Compound  Space group  System  Theory  Phonon thermal conductivity κph in the direction where it is highest, from the Boltzmann equation with r2SCAN+U at room temperature [W/(m K)]  r2SCAN+U BTE mean phonon thermal conductivity at room temperature neglecting phonon-isotope scattering [W/(m K)]  Four-phonon contribution to the total scattering rate of heat-carrying phonons at room temperature (BTE, r2SCAN+U) [%]  Λ50 (r2SCAN+U phonon BTE, 300 K) [nm]  Lattice thermal conductivity along the a axis at room temperature from the Boltzmann transport equation with r2SCAN+U [W/(m K)]  r2SCAN+U phonon thermal conductivity in the b direction at room temperature from the Boltzmann transport equation [W/(m K)]
sodium cuprate(III) (NaCuO2)  C2/m  temperature: 300  r2SCAN+U  41.26  19.23  13.2  25.9  6.09  41.26